anatase TiO2 (I41/amd), N on O's site, charge -1, C2v symmetry by HSE06 at r2SCAN's lattice -> mean separation of the defect's nitrogen atom from 3 neighbouring titanium atoms 1.883 angstrom
monoclinic HfO<sub>2</sub>, interstitial B atom, charge +2, spin 1/2, about C1 symmetry, nucleus: Hf with 7 O at 2.05 to 2.27 Å, 2.91 Å from the atom with the most spin by hybrid DFT (HSE06) (remark: this charge is never the stable one) -> net unpaired spin inside the atomic Voronoi polyhedron 0.097 electrons, atomic s spin population ρ<sub>s</sub> (PAW sphere) 0.001 electrons, p-orbital spin population in the atom's PAW sphere 0.003 electrons, d-projected spin magnetization within the atom's PAW sphere 0.066 electrons
zincblende AlAs (F-43m), complex formed by the As vacancy and a C-for-As substitution, lowest-energy structure taken separately for each charge by DD-r2SCAN (remark: not checked against measurements) -> relaxation volume ΔV<sub>rel</sub> of the 0 charge state -39.5 Å3, lowest (most negative or least positive) strain derivative of the formation energy among defect orientations, (001) biaxial tension, q = 0 160 meV/%, maximum dE_f/dε over defect orientations for biaxial tensile strain in the (001) plane, charge state 0 223 meV/%, lowest slope of formation energy vs. tensile strain among defect orientations, uniaxial stress along [110], charge 0 38 meV/%, dE_f/dε for uniaxial stress ∥ [110] (ε > 0 in tension, q = 0, max. over orientations) 136 meV/%
SiC (P63mc), interstitial H at the single Shockley stacking fault (4,2) on (0001), 6H polytype, Zhdanov numbers counted towards the Si face, charge +1 by DFT (r2SCAN) -> net Bader charge on H at the most stable site in or next to the fault -0.03 e, separation between hydrogen and its closest atom at the energetically preferred site within or adjacent to the fault 1.112 angstrom, QTAIM charge of H at a site remote from the fault -0.03 e, shortest interatomic distance to H at a site far from the fault 1.112 angstrom
Ir(cyclo[C(CHCH3)CHCHCHCH]) adsorbed on Si-terminated IrSi(011) (axes b < a < c) by optB88-vdW//rev-vdW-DF2 (remark: the same calculation in rev-vdW-DF2 missed its lab check) -> formation energy E<sub>f</sub> with respect to solid iridium and gaseous CH<sub>4</sub> and H<sub>2</sub> 5.74 eV
FeB-type TiB by rev-vdW-DF2 (remark: not checked against measurements) -> Δ<sub>f</sub>G at T = 200 °C within the harmonic approximation -0.844 eV/atom, Δ<sub>f</sub>G at T = 300 °C within the harmonic approximation -0.840 eV/atom, Δ<sub>f</sub>G at T = 400 °C within the harmonic approximation -0.836 eV/atom
α-quartz SiO2 (P3221), Sn on Si's site next to interstitial O, charge +2, C1 symmetry by PBEsol at r2SCAN's lattice -> bond length r(O–O) in the defect center 1.238 angstrom
(001)-oriented TiO<sub>2</sub>/SnO<sub>2</sub> superlattice in the rutile structure, 5 and 1 cation planes in turn, stress-free, space group Cmcm, the ideal rutile cell's axes a ≤ b by DFT (PBEsol) (remark: the same calculation in PBEsol on the r2SCAN+rVV10 structure missed its lab check; the rutile cell can't hold a distortion that may lower it) -> electronic contribution to the permittivity along a 6.54, high-frequency dielectric constant along b 6.54, high-frequency dielectric constant along c 7.74
β-Si<sub>3</sub>N<sub>4</sub> (P6<sub>3</sub>/m), interstitial Ta atom by r2SCAN with HSE06 band edges (remark: a lower state may be missing) -> zero-phonon transition energy for hole capture by the q = +1 defect 3.13 eV, reorganization energy for hole capture by the q = +1 defect 0.65 eV, average phonon energy ⟨ħω⟩ for hole trapping at a defect of charge +1 88 meV, lower-bound Huang-Rhys factor for capture of a hole by the defect with charge +1 7.4, classical barrier for nonradiative hole capture in charge state +1 2.35 eV, FWHM at 300 K of the luminescence from hole capture by a centre of charge +1 0.58 eV
RuO(CH<sub>2</sub>CHCHCH<sub>2</sub>)(a) → RuO(a) + CH<sub>2</sub>CHCHCH<sub>2</sub>(a) on the ruthenium (0001) surface by RPBE//rev-vdW-DF2 (remark: this method puts whole depositions too far uphill) -> energy of reaction with all species adsorbed separately -0.06 eV
interstitial oxygen at the coincidence interface joining Si-terminated NiSi<sub>2</sub>(111) and Ta-terminated WC-type TaN(0001), areal solute density 1/0.88 nm⁻², commensurate 7:12 surface cells, θ = 10.9°, ε(TaN) = -1%, -1% by RPBE (remark: the same calculation in r2SCAN missed its lab check; an idealized interface, with no sites tried inside the TaN; the conductor would break within itself first) -> Rice-Wang strengthening energy per solute atom (positive = strengthening, negative = embrittling), solute remaining on the TaN surface -2.51 eV
clean Cu<sub>2</sub>O(111), ordered monolayer of the thiol C8H18S (R-SH → RS* + H*, R = octyl, H* on a surface anion), grafting density 4.84 molecules/nm², 3 per simulation cell by optB88-vdW on rev-vdW-DF2 geometries (remark: not checked against measurements; a non-stoichiometric surface may be more stable; the molecules pull a cation off the surface, and may etch it) -> monolayer formation energy per molecule from the uncoated substrate and the vapor (negative values favorable) -2.57 eV
Li2IrIn (F-43m) by LAK (remark: not checked against measurements) -> S<sub>F</sub>, summed over both spins 26.5 Å⁻², average carrier speed at the Fermi level 9.11 ×10⁵ m/s, density of states at the Fermi level 0.285 states/(eV atom)
glassy InGaZnO<sub>4</sub>, O atom (neighbours Ga at 1.82 Å (which has 4 O), Ga at 1.86 Å (4 O), In at 2.06 Å (6 O)), undefected host, quenched structure no. 3, broadening width 1 eV, energies corrected to reproduce the experimental peak in ZnO by r2SCAN with half a core hole (remark: not checked against measurements; a learned potential made the glass) -> oxygen K-edge photoabsorption cross section at peak 1 of 3 0.72 Mb, O K-edge XAS intensity at the top of peak 2 of 3 (as a cross section) 1.26 Mb, maximum cross-section of the 3rd of 3 peaks in the O K-edge absorption spectrum 0.47 Mb
Si3N4 on Si(001), Si atom (bonded to 4 Si at 2.39 to 2.61 Å; 2.4 Å from the defect's centre; 2.3 Å into the Si from the interface) at a Si vacancy with added 2 H (charge 0; 4.3 Å into the Si from the interface) in a stack by r2SCAN ΔSCF on HSE06 geometries (remark: atoms' shifts narrowly missed their lab check; one small model of the interface; the frozen core made Si's shifts 12% too large in test molecules) -> Si 2p core-level shift (CLS) referenced to the same atom in the defect-free cell 0.18 eV
pristine TiN(100), reaction MoO2Cl2 → MoO2Cl* + Cl* at a full inhibitor layer of diethyl sulfide (bound by Et2S → C2H5S* + C2H5*; 2.2 per nm²), lateral cell area: 1.78 nm² by r2SCAN+rVV10 (remark: its electronic state is in doubt) -> transition-state Bader charge of the reacting Ti atom 1.95 e, transition-state Bader charge of the reacting Mo atom 2.19 e, transition-state Bader charge of the reacting Cl atom -0.64 e
atomic Ti adsorbed on Si/Ti-terminated Ti5Si3(0001) by rev-vdW-DF2 -> minimum Ti-Ti bond length between adsorbate and surface 2.49 angstrom, shortest adsorbate-to-substrate Ti–Si bond distance 2.57 angstrom
VSi<sub>2</sub> (P6<sub>2</sub>22), Ni-for-vanadium substitution by RPBE + defect scattering theory (remark: not checked against measurements; only the initial slope, as a whole at.% may add far less) -> direction-averaged residual resistivity per atomic percent in the dilute limit 71.7 μΩ cm per at.%
pre-reaction complex for the gas-phase abstraction reaction HfF<sub>4</sub> + CH<sub>3</sub> → HfF<sub>3</sub> + CH<sub>3</sub>F, multiplicity: doublet by PW6B95-D3(BJ)//ωB97X-D3(BJ) (remark: not checked against measurements; strong spin-orbit coupling is left out) -> H<sub>rel</sub> (298 K, separated reactants as zero) -21.9 kJ/mol
amorphous InGaZnO_x (In/Ga/Zn molar ratio 2/2/1), O atom (bonded to 1 In and 2 Ga; 3.32 Å from the defect) at interstitial H (charge +1; as a hydroxyl; nearest metals In at 2.4 Å, In at 2.6 Å, Ga at 2.7 Å, In at 3.1 Å and In at 3.3 Å) by DFT (r2SCAN) (remark: such values missed their lab check; a learned potential made the glass; includes a lasting rearrangement of the glass) -> ¹⁷O QCC (C_Q) 3.90 MHz, quadrupolar asymmetry 0.86
gas-phase dissociative ionization e⁻ + Ni(OMe) → Ni⁺ + OCH3 + 2 e⁻ by PBE0-D3(BJ)//ωB97X-D3(BJ) (remark: not checked against measurements; the double hybrid and the other functionals disagree) -> thermochemical threshold at 0 K 10.39 eV
(-111)-oriented β-ZrF<sub>4</sub> surface, reaction Zr* + F* + Hacac(g) → Zr(acac)* + HF(g) at a top Zr atom (originally bonded to 6 F), lateral cell area of 1.80 nm² by RPBE//r2SCAN+rVV10 (remark: not checked against measurements) -> ΔE<sub>uptake</sub> of the ligand 0.26 eV
gaseous MoH4, name: molybdenum tetrahydride by CCSD(T)//ωB97X-D3(BJ) (remark: not checked against measurements) -> ionization energy without geometry relaxation 9.36 eV, adiabatic ionization potential with rearrangement of the cation 7.90 eV, vertical electron affinity (VEA) 0.66 eV, adiabatic electron affinity (EA_a) 1.30 eV, anion vertical detachment energy 1.71 eV
gaseous CH3OC(O)CCH2 by ωB97M-V//ωB97X-D3(BJ) (remark: not checked against measurements) -> adiabatic ionization potential with rearrangement of the cation 8.04 eV